Simulation summary

DFT-PBEsol gives ScTaPt4Ga2 (P-6m2, #187) a volume of 16.4 Å³/atom.
Stillinger-Weber (force field) predicts that Hg3Zn2Se2Te3 (Imm2, #44) has a volume of 28.9 Å³/atom.
r2SCAN+D3(BJ) predicts that C5H3Cl2N (Fmm2, #42) has a volume of 13.5 Å³/atom.
r2SCAN+D4 gives magnesium dioxide (MgO2) (Pa-3, #205) a volume of 9.3 Å³/atom.
DFT-PBEsol gives CsKUBr6 (F-43m) (+1.5% biaxial strain in the (111) plane) a volume of 36.5 Å³/atom.
r2SCAN-L gives CoPdAs (P4/nmm, #129) a volume of 14.0 Å³/atom.
DFT-r2SCAN gives Sc3YN2 (P63/mmc, #194) (external pressure of 6 GPa) a volume of 16.0 Å³/atom.
DFT-PBEsol predicts that FeCuAs2O6 (R3, #146) has a volume of 11.6 Å³/atom.